Relaxed structures from a DFT study of interstitial O near the interface of SiO2 on the polar faces of Al0.25Ga0.75N

They can include metastable forms and reference structures, such as a clean host or a free molecule. Learned potentials proposed many of the starting structures, and made any amorphous part.

A periodic cell (Al20Ga59H6N75O74Si33), relaxed in r2SCAN:
267
Lattice="11.4786 0 0 -0.4415 11.4701 0 0.8757 -0.6175 24.9292" pbc="T T T"
N 2.273 8.847 0.415
N 8.509 7.192 0.502
N 6.213 4.893 0.644
N 4.622 11.058 0.585
N 9.396 4.154 0.696
N 3.233 5.728 0.718
N 0.113 6.478 0.723
N 5.424 7.923 0.671
N 7.787 10.329 0.837
N 1.879 0.434 0.869
N 10.371 1.139 0.939
N 7.222 1.903 0.862
N 1.015 3.411 0.854
N 10.753 9.586 0.859
N 4.118 2.707 0.959
Ga 8.006 5.409 1.217
Ga 4.087 9.291 1.188
Ga 6.79 0.085 1.349
Ga 3.749 0.854 1.309
Ga 11.139 4.719 1.342
Al 4.997 6.165 1.333
Ga 1.874 7.053 1.271
Ga 10.274 7.744 1.276
Ga 7.214 8.52 1.304
Al 1.048 10.086 1.292
Ga 9.006 2.393 1.411
Ga 2.766 3.973 1.44
Al 9.481 10.867 1.448
Al 0.586 1.669 1.467
Ga 5.902 3.184 1.456
N 8.018 5.457 3.218
N 4.995 6.217 3.245
N 10.263 7.739 3.24
N 4.097 9.227 3.203
N 1.098 9.997 3.204
N 6.77 0.093 3.298
N 3.725 0.861 3.283
N 0.622 1.655 3.329
N 11.161 4.704 3.289
N 1.958 7.026 3.255
N 7.151 8.493 3.252
N 9.438 10.805 3.318
N 8.968 2.412 3.353
N 5.906 3.218 3.381
N 2.797 4.006 3.366
Al 5.414 7.989 3.847
Ga 1.949 0.342 3.881
Ga 10.318 1.135 3.936
Ga 4.123 2.663 3.935
Ga 9.378 4.222 3.917
Al 6.309 4.982 3.906
Al 3.254 5.759 3.899
Ga 0.153 6.493 3.885
Ga 8.499 7.227 3.892
Al 2.377 8.77 3.881
Ga 10.778 9.518 3.876
Ga 7.655 10.28 3.918
Ga 4.569 11.022 3.909
Ga 7.199 1.884 3.958
Ga 1.02 3.448 3.953
N 1.937 0.349 5.825
N 6.32 4.981 5.805
N 3.229 5.766 5.804
N 8.517 7.251 5.846
N 5.409 8.03 5.766
N 2.401 8.747 5.808
N 10.774 9.523 5.821
N 10.316 1.121 5.869
N 7.185 1.847 5.896
N 4.113 2.658 5.877
N 0.99 3.454 5.883
N 9.436 4.225 5.867
N 0.182 6.46 5.856
N 7.619 10.315 5.874
N 4.596 11.012 5.878
Al 1.925 6.991 6.422
Al 4.14 9.26 6.447
Al 6.761 0.095 6.48
Ga 3.7 0.848 6.475
Ga 0.614 1.631 6.475
Ga 8.975 2.407 6.453
Ga 5.895 3.195 6.486
Ga 2.78 3.967 6.452
Al 11.177 4.705 6.455
Ga 8.073 5.469 6.515
Ga 5.007 6.254 6.498
Ga 10.298 7.751 6.46
Ga 7.169 8.511 6.493
Ga 1.057 10.04 6.459
Ga 9.427 10.789 6.452
N 11.182 4.674 8.34
N 1.93 6.966 8.323
N 6.761 0.112 8.377
N 3.675 0.891 8.432
N 0.652 1.582 8.419
N 8.977 2.39 8.374
N 5.866 3.232 8.441
N 2.813 3.924 8.39
N 10.277 7.776 8.408
N 4.18 9.235 8.363
N 1.069 10.1 8.425
N 9.439 10.773 8.388
N 8.034 5.448 8.469
N 5.061 6.25 8.496
N 7.133 8.484 8.461
Al 4.118 2.681 8.943
Ga 0.119 6.469 8.945
Ga 2.383 8.763 8.918
Al 1.961 0.375 9.048
Ga 10.31 1.108 8.975
Ga 7.208 1.913 9.024
Ga 1.033 3.397 9.037
Ga 9.416 4.17 9.021
Ga 3.276 5.689 9.034
Ga 7.658 10.286 9.001
Ga 4.562 11.046 9.027
Al 6.321 4.954 9.136
Ga 8.515 7.244 9.105
Ga 10.778 9.542 9.075
Al 5.423 8.011 9.152
N 4.091 2.729 10.782
N 10.305 1.121 10.879
N 9.437 4.104 10.933
N 0.156 6.492 10.87
N 2.364 8.689 10.855
N 7.696 10.291 10.919
N 1.997 0.391 11.001
N 7.259 1.915 10.976
N 0.998 3.312 10.983
N 3.207 5.724 11.022
N 8.54 7.242 11.047
N 4.536 11.022 11.017
N 6.32 4.932 11.099
N 5.346 8.077 11.147
N 10.829 9.579 11.076
Al 1.878 6.956 11.192
Ga 6.797 0.113 11.524
Ga 3.811 1.002 11.512
Ga 11.202 4.674 11.523
Ga 9.436 10.833 11.539
Al 0.555 1.543 11.561
Al 9.025 2.369 11.561
Ga 5.825 3.082 11.582
Ga 1.179 10.052 11.566
Ga 2.752 3.893 11.658
Ga 8.166 5.408 11.669
Ga 10.332 7.741 11.747
Ga 7.222 8.539 11.684
Al 3.948 9.335 11.665
Ga 4.98 6.214 11.808
O 5.086 1.959 13.032
O 2.703 9.727 13.115
O 11.723 0.957 13.179
H 2.805 3.784 13.177
O 6.952 -0.074 13.294
O 9.313 2.127 13.253
O 11.399 5.131 13.264
H 10.538 7.853 13.261
O 8.705 5.251 13.384
O 7.539 8.906 13.453
O 5.001 6.022 13.634
O 9.1 11.03 13.729
Si 10.305 1.077 13.959
Si 7.516 10.4 14.038
Si 10.095 5.223 14.195
Si 5.219 2.243 14.647
O 3.287 7.671 14.64
Si 3.025 9.256 14.688
O 6.398 3.383 14.78
O 4.418 10.013 14.925
Si 4.16 6.335 14.977
O 3.74 2.685 15.132
O 10.168 3.982 15.224
O 10.112 6.531 15.189
O 3.02 5.204 15.259
O 10.636 1.441 15.497
O 5.618 0.988 15.573
O 6.948 10.464 15.563
O 1.168 3.219 15.688
Si 2.708 3.718 15.824
O 1.893 9.531 15.811
O 7.774 5.554 15.906
Si 5.399 10.889 15.867
Si 11.081 2.935 16.016
Si 7.14 4.04 16.077
O 5.07 6.557 16.344
Si 8.962 6.639 16.304
O 8.639 8.235 16.53
O 10.922 9.632 16.648
O 8.152 2.972 16.751
O 5.944 4.241 17.157
Si 0.974 9.37 17.156
O 3.012 3.728 17.39
Si 9.475 9.364 17.357
O 4.931 10.518 17.36
O 10.64 3.038 17.583
O 8.611 10.713 17.645
Si 5.608 5.737 17.679
O 9.483 6.157 17.763
O 1.084 7.907 17.897
Si 9.086 2.936 18.088
O 1.449 10.51 18.228
O 6.938 6.251 18.512
Si 3.145 4.568 18.743
O 4.397 5.603 18.73
O 8.905 1.557 18.89
O 1.832 5.499 18.929
Si 8.45 5.752 18.948
O 9.885 8.877 18.853
Si 4.943 10.984 18.91
Si 8.48 0.011 18.978
O 4.483 0.858 19.065
O 8.599 4.137 19.078
O 6.905 -0.079 19.196
Si 1.408 7.026 19.247
Si 1.696 -0.411 19.757
O 3.388 3.397 19.816
O 4.459 9.709 19.813
O 2.126 1.129 19.986
O 2.651 7.755 19.976
Si 3.608 1.816 20.061
Si 9.969 9.815 20.184
O 11.19 10.862 20.158
O 8.947 6.458 20.316
O 11.618 6.857 20.265
O 8.661 10.742 20.283
Si 3.274 9.051 20.713
O 2.124 10.185 20.8
Si 10.238 7.105 21.058
O 10.095 8.696 21.322
O 4.403 1.833 21.456
O 5.766 -0.299 22.116
O 3.601 8.572 22.247
O 5.903 4.28 22.394
Si 5.282 1.149 22.6
O 10.2 6.462 22.591
O 6.144 8.606 23.155
O 4.857 3.776 23.344
O 11.545 4.233 23.321
O 2.617 4.976 23.287
O 1.368 7.473 23.288
O 6.508 1.879 23.389
O 10.199 1.902 23.393
O 8.881 4.136 23.362
O 7.498 6.274 23.392
O 1.56 0.949 23.52
O 4.837 6.445 23.482
Si 2.614 8.438 23.542
Ga 6.035 10.345 23.535
O 8.216 -0.573 23.552
Ga 7.142 3.659 23.592
O 8.796 8.345 23.554
O 2.025 9.951 23.629
O 10.365 10.363 23.611
O 4.143 0.716 23.748
Ga 1.023 5.717 23.681
Si 9.028 6.765 23.687
Si 10.257 3.443 23.812
Si 6.219 7.198 23.818
Ga 11.303 0.599 23.889
Si 4.059 5.099 23.867
Si 2.733 0.011 24.042
Si 8.893 9.87 23.994
H 8.064 1.247 24.765
H 1.902 2.772 24.758
H 11.57 9.036 24.765
H 5.059 2.149 24.874

A periodic cell (Al20Ga59H6N75O74Si33), relaxed in r2SCAN:
267
Lattice="11.4786 0 0 -0.4415 11.4701 0 0.8757 -0.6175 24.9292" pbc="T T T"
H 4.148 2.766 0.004
N 2.289 8.86 0.432
N 8.503 7.191 0.471
N 6.194 4.928 0.639
N 0.195 6.417 0.597
N 4.62 11.068 0.589
N 9.396 4.169 0.652
N 5.431 7.953 0.695
N 7.216 1.923 0.846
N 10.752 9.566 0.831
N 7.781 10.339 0.827
N 1.861 0.412 0.883
N 10.358 1.136 0.923
N 1.025 3.378 0.877
N 3.27 5.689 0.944
N 4.115 2.667 1.016
Ga 8.004 5.41 1.195
Ga 1.894 7.05 1.233
Ga 10.321 7.694 1.173
Ga 4.09 9.308 1.217
Ga 6.789 0.103 1.342
Ga 3.738 0.83 1.333
Ga 11.155 4.706 1.302
Ga 7.232 8.532 1.303
Al 1.043 10.068 1.296
Ga 9.004 2.408 1.391
Ga 5.895 3.203 1.438
Al 5.04 6.197 1.381
Al 9.48 10.856 1.429
Al 0.57 1.646 1.477
Ga 2.756 3.896 1.538
N 8.022 5.45 3.201
N 1.976 7.014 3.238
N 10.286 7.71 3.17
N 7.164 8.491 3.249
N 4.107 9.227 3.219
N 1.1 9.98 3.204
N 6.773 0.096 3.293
N 3.721 0.842 3.305
N 0.615 1.638 3.335
N 8.972 2.41 3.336
N 11.169 4.693 3.26
N 5.013 6.225 3.281
N 9.443 10.792 3.301
N 5.908 3.22 3.376
N 2.794 3.971 3.45
Ga 10.778 9.492 3.849
Ga 1.944 0.325 3.89
Ga 10.312 1.121 3.93
Ga 7.203 1.889 3.949
Ga 9.387 4.219 3.9
Al 6.32 4.977 3.913
Al 3.262 5.744 3.909
Ga 0.168 6.478 3.861
Ga 8.522 7.219 3.862
Al 5.429 7.993 3.864
Al 2.383 8.757 3.879
Ga 7.66 10.28 3.911
Ga 4.576 11.018 3.921
Ga 4.137 2.642 3.959
Ga 1.005 3.429 3.971
N 1.935 0.341 5.832
N 6.327 4.975 5.81
N 3.234 5.763 5.814
N 0.187 6.452 5.84
N 8.527 7.247 5.824
N 5.417 8.031 5.776
N 2.405 8.74 5.807
N 10.773 9.511 5.801
N 10.313 1.113 5.863
N 7.189 1.844 5.89
N 4.123 2.646 5.897
N 0.982 3.443 5.896
N 9.44 4.22 5.855
N 7.622 10.313 5.868
N 4.601 11.008 5.886
Ga 8.978 2.404 6.448
Ga 2.78 3.959 6.447
Al 1.927 6.985 6.42
Ga 10.303 7.743 6.449
Ga 9.43 10.78 6.444
Al 6.766 0.092 6.479
Ga 3.7 0.839 6.482
Ga 0.61 1.62 6.479
Ga 5.902 3.19 6.491
Al 11.176 4.702 6.454
Ga 8.081 5.468 6.507
Ga 5.013 6.25 6.499
Ga 7.18 8.508 6.486
Al 4.143 9.256 6.451
Ga 1.054 10.029 6.453
N 11.18 4.674 8.338
N 1.928 6.964 8.322
N 6.763 0.111 8.377
N 3.672 0.886 8.437
N 0.648 1.578 8.421
N 8.977 2.389 8.37
N 5.868 3.23 8.445
N 2.81 3.921 8.388
N 10.277 7.774 8.399
N 4.179 9.233 8.366
N 1.066 10.095 8.42
N 9.439 10.769 8.382
N 8.036 5.448 8.463
N 5.061 6.248 8.496
N 7.136 8.483 8.455
Al 4.117 2.678 8.939
Ga 0.117 6.468 8.942
Ga 2.381 8.761 8.918
Al 1.957 0.37 9.049
Ga 10.307 1.105 8.972
Ga 7.209 1.911 9.024
Ga 1.031 3.395 9.034
Ga 9.415 4.169 9.018
Ga 3.274 5.686 9.029
Ga 7.659 10.284 9
Ga 4.563 11.045 9.027
Al 6.322 4.954 9.132
Ga 8.516 7.244 9.101
Al 5.424 8.01 9.148
Ga 10.778 9.539 9.072
N 4.086 2.73 10.777
N 10.298 1.122 10.877
N 9.432 4.105 10.93
N 0.153 6.492 10.866
N 2.361 8.689 10.855
N 7.693 10.292 10.92
N 1.991 0.392 11
N 7.255 1.917 10.975
N 0.992 3.311 10.981
N 3.203 5.723 11.017
N 8.537 7.246 11.044
N 4.534 11.025 11.016
N 6.317 4.934 11.094
N 5.344 8.08 11.143
N 10.827 9.58 11.074
Al 1.875 6.955 11.188
Ga 6.794 0.115 11.524
Ga 3.805 1.003 11.506
Ga 11.198 4.675 11.519
Ga 9.433 10.834 11.535
Al 0.548 1.541 11.562
Al 9.02 2.371 11.559
Ga 5.82 3.084 11.577
Ga 1.178 10.054 11.573
Ga 2.748 3.893 11.653
Ga 8.161 5.41 11.661
Ga 10.331 7.743 11.743
Ga 7.218 8.542 11.688
Al 3.945 9.338 11.657
Ga 4.976 6.216 11.798
O 5.073 1.975 13.03
O 2.684 9.755 13.106
O 11.708 0.95 13.178
H 2.795 3.786 13.172
O 6.938 -0.065 13.296
O 9.306 2.131 13.252
O 11.391 5.141 13.259
H 10.535 7.859 13.257
O 8.695 5.261 13.377
O 7.519 8.914 13.46
O 4.99 6.033 13.625
O 9.082 11.035 13.748
Si 10.292 1.079 13.962
Si 7.495 10.408 14.048
Si 10.085 5.239 14.187
Si 5.205 2.272 14.641
O 3.277 7.698 14.609
Si 3.004 9.28 14.677
O 6.383 3.413 14.765
O 4.388 10.047 14.929
Si 4.141 6.358 14.957
O 3.729 2.717 15.135
O 10.153 4 15.218
O 2.996 5.233 15.24
O 10.099 6.552 15.174
O 10.627 1.458 15.497
O 5.61 1.022 15.57
O 6.914 10.475 15.571
O 1.154 3.239 15.68
Si 2.69 3.749 15.816
O 1.873 9.541 15.803
O 7.753 5.586 15.888
Si 5.369 10.922 15.871
Si 11.068 2.955 16.009
Si 7.121 4.072 16.062
O 5.043 6.589 16.328
Si 8.945 6.667 16.284
O 8.626 8.265 16.511
O 10.908 9.658 16.64
O 8.133 3.005 16.738
O 5.921 4.273 17.139
Si 0.957 9.39 17.149
Si 9.46 9.391 17.344
O 2.985 3.778 17.384
O 4.876 10.583 17.366
O 10.624 3.067 17.575
O 8.604 10.746 17.628
Si 5.584 5.77 17.659
O 9.463 6.182 17.742
O 1.06 7.932 17.897
Si 9.068 2.969 18.075
O 1.437 10.531 18.219
O 6.914 6.287 18.485
Si 3.126 4.613 18.738
O 4.381 5.645 18.721
O 9.86 8.901 18.841
Si 5.369 -0.443 18.922
O 8.888 1.591 18.878
O 1.817 5.542 18.941
Si 8.423 5.783 18.922
Si 8.471 0.043 18.961
O 4.485 0.904 19.148
O 8.573 4.169 19.062
O 6.897 -0.053 19.173
Si 1.379 7.064 19.257
Si 1.673 -0.373 19.739
O 3.384 3.44 19.806
O 4.456 9.743 19.818
O 2.068 1.183 19.926
O 2.606 7.818 19.992
Si 3.545 1.862 20.078
Si 9.945 9.837 20.174
O 11.177 10.87 20.152
O 8.903 6.499 20.286
O 11.581 6.885 20.261
O 8.648 10.777 20.269
Si 3.256 9.109 20.713
O 2.132 10.271 20.797
Si 10.192 7.128 21.044
O 10.056 8.72 21.315
O 4.214 1.887 21.545
O 5.823 -0.156 22.111
O 3.62 8.648 22.24
O 5.588 4.46 22.409
Si 5.19 1.219 22.622
O 2.787 5.036 22.57
O 10.123 6.467 22.556
Si 4.287 5.072 23.098
O 6.122 8.657 23.17
O 8.801 4.137 23.338
O 11.543 4.252 23.269
O 1.475 7.39 23.276
O 10.196 1.93 23.351
O 6.271 2.131 23.416
O 7.418 6.283 23.402
O 1.55 0.923 23.519
Ga 6.964 3.895 23.534
Ga 1.277 5.576 23.507
Si 2.659 8.419 23.549
O 8.737 8.352 23.545
Ga 6.007 10.401 23.529
O 8.197 -0.541 23.56
O 4.72 6.567 23.596
O 1.987 9.906 23.647
O 10.337 10.373 23.595
Si 8.98 6.769 23.666
O 4.126 0.652 23.776
Si 10.221 3.48 23.758
Ga 11.277 0.615 23.872
Si 6.163 7.256 23.855
Si 8.866 9.88 23.984
Si 2.702 -0.032 24.057
O 4.182 4.301 24.595
H 11.586 9.051 24.739
H 8.075 1.285 24.75
H 1.977 2.716 24.786

A periodic cell (Al20Ga59H6N75O74Si33), relaxed in r2SCAN:
267
Lattice="11.4786 0 0 -0.4415 11.4701 0 0.8757 -0.6175 24.9292" pbc="T T T"
N 8.511 7.139 0.504
N 2.242 8.821 0.587
N 4.6 11.015 0.574
N 9.398 4.13 0.693
N 3.291 5.702 0.743
N 0.156 6.433 0.718
N 5.43 7.915 0.7
N 6.237 4.87 0.753
N 1.878 0.414 0.899
N 10.369 1.113 0.944
N 7.214 1.879 0.866
N 4.123 2.667 0.943
N 1.026 3.383 0.86
N 10.728 9.549 0.893
N 7.776 10.302 0.852
Ga 4.091 9.271 1.25
Ga 6.772 0.054 1.325
Ga 3.745 0.82 1.317
Ga 11.144 4.684 1.349
Ga 8.027 5.381 1.263
Ga 1.906 6.993 1.326
Ga 10.284 7.693 1.261
Ga 7.228 8.491 1.312
Ga 9.001 2.368 1.412
Ga 2.785 3.951 1.431
Al 5.02 6.156 1.387
Al 1.011 10.08 1.363
Al 0.585 1.65 1.476
Ga 5.9 3.146 1.499
Al 9.462 10.843 1.461
N 10.272 7.709 3.237
N 4.101 9.209 3.243
N 6.763 0.073 3.292
N 3.723 0.841 3.293
N 0.619 1.639 3.338
N 11.164 4.681 3.294
N 8.031 5.435 3.251
N 5.004 6.205 3.288
N 1.965 6.996 3.294
N 7.158 8.469 3.265
N 1.086 9.984 3.255
N 9.432 10.788 3.331
N 8.966 2.392 3.356
N 5.903 3.192 3.413
N 2.805 3.983 3.367
Ga 1.946 0.331 3.9
Ga 10.317 1.116 3.943
Ga 9.386 4.197 3.931
Al 6.316 4.961 3.925
Al 3.263 5.733 3.922
Ga 0.154 6.468 3.899
Ga 8.509 7.208 3.905
Al 5.423 7.974 3.876
Al 2.375 8.751 3.905
Ga 10.765 9.493 3.89
Ga 7.648 10.263 3.92
Ga 4.57 11.009 3.925
Ga 7.201 1.856 3.966
Ga 4.119 2.64 3.951
Ga 1.027 3.429 3.956
N 1.936 0.338 5.841
N 6.324 4.965 5.821
N 3.233 5.748 5.822
N 5.413 8.018 5.787
N 2.402 8.732 5.827
N 10.769 9.506 5.831
N 10.317 1.107 5.875
N 7.188 1.83 5.904
N 4.112 2.642 5.891
N 0.992 3.441 5.886
N 9.44 4.207 5.878
N 0.182 6.444 5.867
N 8.521 7.238 5.858
N 7.618 10.302 5.88
N 4.596 11.001 5.892
Al 1.926 6.975 6.431
Al 6.762 0.081 6.487
Ga 3.7 0.835 6.485
Ga 0.613 1.62 6.482
Ga 8.978 2.392 6.46
Ga 5.897 3.18 6.49
Ga 2.779 3.953 6.461
Al 11.18 4.69 6.464
Ga 8.078 5.455 6.522
Ga 5.011 6.239 6.509
Ga 10.3 7.736 6.47
Ga 7.173 8.499 6.502
Al 4.141 9.248 6.458
Ga 1.053 10.027 6.464
Ga 9.426 10.776 6.456
N 11.183 4.664 8.347
N 1.931 6.956 8.331
N 6.761 0.104 8.382
N 3.674 0.882 8.44
N 0.651 1.576 8.424
N 8.98 2.383 8.378
N 5.867 3.226 8.445
N 2.81 3.918 8.394
N 10.279 7.768 8.415
N 4.181 9.227 8.371
N 1.068 10.091 8.428
N 9.441 10.766 8.392
N 8.037 5.44 8.475
N 5.062 6.243 8.504
N 7.135 8.477 8.467
Al 4.117 2.675 8.937
Ga 0.119 6.461 8.947
Ga 2.381 8.756 8.919
Al 1.957 0.366 9.05
Ga 10.311 1.101 8.978
Ga 7.211 1.906 9.019
Ga 1.033 3.39 9.042
Ga 9.418 4.162 9.026
Ga 3.276 5.682 9.037
Ga 7.661 10.278 9.001
Ga 4.562 11.039 9.026
Al 6.322 4.951 9.137
Ga 8.518 7.237 9.106
Ga 10.78 9.535 9.08
Al 5.424 8.005 9.155
N 4.084 2.733 10.771
N 10.306 1.119 10.883
N 9.437 4.103 10.939
N 0.155 6.49 10.868
N 2.365 8.684 10.851
N 7.699 10.29 10.916
N 1.991 0.387 10.998
N 7.262 1.916 10.966
N 0.997 3.312 10.987
N 3.207 5.723 11.024
N 8.542 7.242 11.044
N 4.534 11.023 11.018
N 6.319 4.939 11.1
N 10.832 9.577 11.079
Al 1.877 6.953 11.187
N 5.346 8.079 11.15
Ga 6.797 0.115 11.509
Ga 3.802 1.003 11.484
Ga 11.204 4.675 11.525
Ga 9.439 10.831 11.534
Al 0.557 1.543 11.561
Al 9.024 2.367 11.559
Ga 5.828 3.089 11.557
Ga 1.183 10.047 11.581
Ga 2.752 3.894 11.657
Ga 8.168 5.41 11.666
Ga 10.334 7.74 11.746
Ga 7.225 8.537 11.677
Al 3.944 9.335 11.654
Ga 4.975 6.217 11.812
O 5.107 2.006 13.002
O 2.647 9.742 13.095
O 11.73 0.976 13.185
H 2.804 3.796 13.176
O 6.968 -0.079 13.275
O 9.307 2.129 13.253
O 11.413 5.16 13.259
H 10.544 7.859 13.258
O 8.716 5.287 13.379
O 7.567 8.901 13.441
O 4.97 6.054 13.644
O 9.116 11.035 13.723
Si 10.309 1.089 13.958
Si 7.538 10.399 14.014
Si 10.107 5.258 14.186
Si 5.242 2.332 14.598
O 6.405 3.484 14.727
O 3.288 7.731 14.661
Si 3.007 9.312 14.67
O 4.395 10.11 14.823
Si 4.135 6.376 14.987
O 3.76 2.741 15.102
O 10.173 4.008 15.201
O 10.122 6.562 15.185
O 2.993 5.247 15.28
O 5.7 1.082 15.487
O 10.633 1.465 15.495
O 6.945 10.471 15.527
O 1.173 3.235 15.661
Si 5.408 10.975 15.746
Si 2.708 3.741 15.81
O 1.891 9.598 15.807
O 7.76 5.619 15.886
Si 11.085 2.964 15.994
Si 7.139 4.102 16.045
Si 8.957 6.69 16.282
O 5.033 6.588 16.363
O 8.641 8.286 16.5
O 10.896 9.729 16.583
O 8.153 3.029 16.712
O 5.935 4.267 17.125
Si 0.922 9.381 17.108
O 4.884 10.689 17.227
Si 9.469 9.429 17.316
O 3.012 3.699 17.378
O 10.646 3.096 17.56
O 8.601 10.772 17.593
Si 5.565 5.743 17.679
O 9.452 6.203 17.747
O 0.913 7.857 17.725
Si 9.088 2.986 18.051
O 1.407 10.423 18.278
O 6.891 6.268 18.509
Si 3.08 4.56 18.723
O 4.357 5.567 18.733
Si 5.379 -0.314 18.76
O 1.752 5.487 18.836
O 9.9 8.95 18.81
Si 8.483 0.071 18.926
O 8.936 1.608 18.855
Si 8.412 5.781 18.918
O 4.507 1.032 19.011
O 8.575 4.17 19.046
O 6.902 0.022 19.093
Si 1.308 7.023 19.085
O 4.413 9.844 19.547
O 2.629 7.811 19.587
Si 1.698 -0.487 19.813
O 3.254 3.415 19.843
O 2.161 1.043 20.025
Si 3.579 1.85 20.076
O 11.593 6.92 20.206
Si 9.94 9.837 20.177
O 8.647 10.789 20.231
O 8.911 6.48 20.281
O 11.202 10.836 20.254
Si 3.315 9.028 20.376
O 2.159 10.069 20.818
Si 10.203 7.109 21.031
O 10.011 8.695 21.297
O 4.372 1.871 21.479
O 4.011 8.198 21.631
O 5.849 -0.272 22.029
O 10.145 6.429 22.538
Si 5.263 1.109 22.575
O 3.862 8.988 22.836
O 6.355 8.57 23.119
O 5.361 4.177 23.243
O 1.653 7.285 23.23
O 11.495 4.262 23.308
O 6.424 1.91 23.384
O 10.213 1.898 23.379
O 8.79 4.069 23.38
O 2.774 4.685 23.357
O 7.451 6.212 23.425
O 1.557 0.881 23.516
Ga 5.98 10.279 23.472
O 4.719 6.6 23.588
O 8.85 8.296 23.6
O 10.325 10.352 23.613
O 7.729 10.865 23.595
O 4.131 0.546 23.692
Ga 7.026 3.69 23.73
Ga 1.215 5.553 23.697
Si 9.008 6.709 23.679
Si 10.219 3.438 23.805
Si 6.202 7.203 23.845
Si 2.635 8.396 23.785
O 1.84 9.832 23.801
Ga 11.288 0.577 23.89
Si 4.221 5.071 23.865
Si 8.861 9.836 24.004
Si 2.697 -0.084 24.063
H 8.051 1.233 24.769
H 1.929 2.747 24.764
H 11.552 9.047 24.804
H 5.103 2.091 24.857
